{"compound": "germanium", "system": "vanadium substitutional, at the measured lattice, charge -1, spin 1, about Td symmetry, nucleus: Ge with 4 Ge at 2.44 to 2.45 Å, 6.19 Å from the atom with the most spin, mean of 12 alike", "method": "PBEsol on HSE06 geometries", "remark": "the isotropic part lacks core polarization", "⁷³Ge isotropic HF parameter a [MHz]": 0.70, "anisotropic ⁷³Ge hyperfine coupling constant b (A∥ = a + 2b) [MHz]": 0.07}
{"compound": "hexagonal germanium(IV) oxide", "system": "titanium dopant on a germanium site (Ti(Ge)), charge +1, spin 1/2, about C1 symmetry, nucleus: Ge with 4 O at 1.73 to 1.75 Å, 3.64 Å from the atom with the most spin", "method": "r²SCAN on HSE06 geometries", "remark": "a lower, rearranged state exists; the isotropic part lacks core polarization", "⁷³Ge isotropic HF parameter a [MHz]": 1.54, "anisotropic ⁷³Ge hyperfine coupling constant b (A∥ = a + 2b) [MHz]": -0.06}